First-principles data

## orthorhombic Y3BiSb2 (space group Immm)
r2SCAN+rVV10 results
bulk modulus: 64 GPa

## monoclinic BaNi2In2 (space group C2/m)
r2SCAN results
bulk modulus: 49 GPa

## DyNi2Ga3 (space group P6/mmm)
r2SCAN results
bulk modulus: 127 GPa

## TiPd3Zn2 (space group P4/mmm)
r2SCAN results
bulk modulus: 164 GPa

## Sc5As4S (space group Immm)
r2SCAN results
bulk modulus: 94 GPa

## Y2TaNbGe2 (space group P-4m2)
r2SCAN results
bulk modulus: 110 GPa

## Sr2CoHfO6 (space group P4/mmm)
r2SCAN+U results
bulk modulus: 165 GPa

## Ti5Sn3 (space group P63/mcm)
r2SCAN results
bulk modulus: 114 GPa

## tetragonal MgPt2Au (space group P4/mmm)
r2SCAN results
bulk modulus: 176 GPa

## orthorhombic Ba2NiGe3 (space group Fmmm)
r2SCAN results
bulk modulus: 53 GPa

## rhombohedral Sc4Ir2ZnGa (space group R-3m)
r2SCAN results
bulk modulus: 129 GPa

## monoclinic RuRhPt6 (space group C2/m)
r2SCAN results
bulk modulus: 259 GPa

## monoclinic Ba2Au2Al (space group C2/m)
r2SCAN results
bulk modulus: 31 GPa

## tetragonal HfZrRh (space group I4mm)
r2SCAN results
bulk modulus: 148 GPa

## monoclinic Fe3Sb(PO4)4 (space group Pm)
r2SCAN+U results
bulk modulus: 46 GPa

## tetragonal Hf4RhIn (space group P4/mmm)
r2SCAN results
bulk modulus: 127 GPa